{"compound": "[Rh(OH)3(H2O)3](aq)", "system": "octahedral structure, 2S + 1 = 1", "method": "B3LYP-D4/C-PCM with no outer waters", "highest vibrational wavenumber in the harmonic approximation [cm-1]": 3797}
{"compound": "[Cd(SO4)(H2O)5](aq)", "system": "octahedral, singlet, ligand bound by 1 sulfuryl O; ligand, in any protonation state: sulfate", "method": "B3LYP-D4/C-PCM with no outer waters", "highest vibrational wavenumber in the harmonic approximation [cm-1]": 3829}
{"compound": "aqueous [Hf(C4H3O6)(OH)3(H2O)]²⁻ ion", "system": "distorted octahedral, singlet, ligand bound by 1 alcohol O and 1 carboxyl O, protonated at alcohol O; ligand, in any protonation state: L-tartrate", "method": "B3LYP-D4/C-PCM with no outer waters", "highest vibrational wavenumber in the harmonic approximation [cm-1]": 3842}
{"compound": "aqueous-phase [VO(O2)(OH)2]−", "system": "roughly square pyramidal, singlet, ligand bound by 2 O; ligand, in any protonation state: peroxide", "method": "B3LYP-D4/C-PCM with no outer waters", "highest vibrational wavenumber in the harmonic approximation [cm-1]": 3777}
{"compound": "[Co(C4H4NO2)(H2O)5]⁺ dissolved in water", "system": "octahedral, quartet, ligand bound by 1 amide N; ligand, in any protonation state: succinimidate", "method": "B3LYP-D4/C-PCM with no outer waters", "highest vibrational wavenumber in the harmonic approximation [cm-1]": 3829}
{"compound": "aqueous [Pb(C2H7NO)(H2O)4]²⁺", "system": "distorted pentagonal pyramidal, singlet, ligand bound by 1 alcohol OH and 1 amine N, protonated at coordinated alcohol O; ligand, in any protonation state: ethanolamine", "method": "B3LYP-D4/C-PCM with no outer waters", "highest vibrational wavenumber in the harmonic approximation [cm-1]": 3839}
{"compound": "aqueous-phase [InF4(H2O)2]−", "system": "octahedral structure, 2S + 1 = 1", "method": "B3LYP-D4/C-PCM with no outer waters", "highest vibrational wavenumber in the harmonic approximation [cm-1]": 3816}
{"compound": "[Cu(C2H3O2)(H2O)5]⁺ dissolved in water", "system": "octahedral, doublet, ligand bound by 1 carboxyl O; ligand, in any protonation state: acetate", "method": "B3LYP-D4/C-PCM with no outer waters", "highest vibrational wavenumber in the harmonic approximation [cm-1]": 3842}
{"compound": "[Al(C2H7O7P2)(H2O)4]2+ in water", "system": "octahedral, singlet, ligand bound by 2 phosphoryl O, protonated at alcohol O and phosphoryl O ×3; ligand, in any protonation state: 1-hydroxyethane-1,1-diphosphonate", "method": "B3LYP-D4/C-PCM with no outer waters", "highest vibrational wavenumber in the harmonic approximation [cm-1]": 3807}
{"compound": "[Co(C3H4N2)(H2O)5]2+ in water", "system": "octahedral, quartet, ligand bound by 1 ring N, protonated at ring N; ligand, in any protonation state: pyrazole", "method": "B3LYP-D4/C-PCM with no outer waters", "highest vibrational wavenumber in the harmonic approximation [cm-1]": 3830}
{"compound": "[Cr(HPO4)(H2O)5]⁺ dissolved in water", "system": "octahedral, quartet, ligand bound by 1 phosphoryl O, protonated at phosphoryl O; ligand, in any protonation state: phosphate", "method": "B3LYP-D4/C-PCM with no outer waters", "highest vibrational wavenumber in the harmonic approximation [cm-1]": 3795}
{"compound": "aqueous-phase [Cu(C2H6O7P2)(H2O)]−", "system": "distorted T-shaped, singlet, ligand bound by 2 phosphoryl O, protonated at alcohol O and phosphoryl O ×2; ligand, in any protonation state: 1-hydroxyethane-1,1-diphosphonate", "method": "B3LYP-D4/C-PCM with no outer waters", "highest vibrational wavenumber in the harmonic approximation [cm-1]": 3820}
{"compound": "[La(H3SiO4)(H2O)7]2+ in water", "system": "square antiprismatic, singlet, ligand bound by 1 O, protonated at O ×3; ligand, in any protonation state: silicate", "method": "B3LYP-D4/C-PCM with no outer waters", "highest vibrational wavenumber in the harmonic approximation [cm-1]": 3843}
{"compound": "aqueous-phase [SnF(OH)2]−", "system": "trigonal-pyramidal geometry, singlet state", "method": "B3LYP-D4/C-PCM with no outer waters", "highest vibrational wavenumber in the harmonic approximation [cm-1]": 3794}
{"compound": "aqueous [Cu(C7H6N2)(OH)(H2O)4]⁺", "system": "octahedral, doublet, ligand bound by 1 ring N, protonated at ring N; ligand, in any protonation state: benzimidazole", "method": "B3LYP-D4/C-PCM with no outer waters", "highest vibrational wavenumber in the harmonic approximation [cm-1]": 3842}
{"compound": "[Zn(C6H5O)(H2O)5]⁺ dissolved in water", "system": "octahedral, singlet, ligand bound by 1 phenolic O; ligand, in any protonation state: phenolate", "method": "B3LYP-D4/C-PCM with no outer waters", "highest vibrational wavenumber in the harmonic approximation [cm-1]": 3829}
{"compound": "[Ag(NH3)(OH)](aq)", "system": "linear geom., spin mult. 1", "method": "B3LYP-D4/C-PCM with no outer waters", "highest vibrational wavenumber in the harmonic approximation [cm-1]": 3800}
{"compound": "[Ru(HS)(H2O)5]2+ in water", "system": "octahedral, doublet; ligand, in any protonation state: sulfide", "method": "B3LYP-D4/C-PCM with no outer waters", "highest vibrational wavenumber in the harmonic approximation [cm-1]": 3804}
{"compound": "aqueous-phase [NbOF(OH)3(H2O)]−", "system": "singlet with a distorted octahedral ligand arrangement", "method": "B3LYP-D4/C-PCM with no outer waters", "highest vibrational wavenumber in the harmonic approximation [cm-1]": 3839}
{"compound": "[Ta(HCO3)(OH)4(H2O)](aq)", "system": "distorted octahedral, singlet, ligand bound by 1 O, protonated at O; ligand, in any protonation state: carbonate", "method": "B3LYP-D4/C-PCM with no outer waters", "highest vibrational wavenumber in the harmonic approximation [cm-1]": 3828}
{"compound": "aqueous [MoOF5]²⁻ ion", "system": "octahedrally coordinated, doublet spin state", "method": "B3LYP-D4/C-PCM with no outer waters", "highest vibrational wavenumber in the harmonic approximation [cm-1]": 950}
{"compound": "aqueous-phase [WO3(OH)]−", "system": "tetrahedral configuration, multiplicity 1", "method": "B3LYP-D4/C-PCM with no outer waters", "highest vibrational wavenumber in the harmonic approximation [cm-1]": 3773}
{"compound": "aqueous-phase [AuCl2]−", "system": "linear geom., spin mult. 1", "method": "B3LYP-D4/C-PCM with no outer waters", "highest vibrational wavenumber in the harmonic approximation [cm-1]": 322}
{"compound": "[Cu(HPO4)(H2O)4](aq)", "system": "square pyramidal, doublet, ligand bound by 1 phosphoryl O, protonated at phosphoryl O; ligand, in any protonation state: phosphate", "method": "B3LYP-D4/C-PCM with no outer waters", "highest vibrational wavenumber in the harmonic approximation [cm-1]": 3811}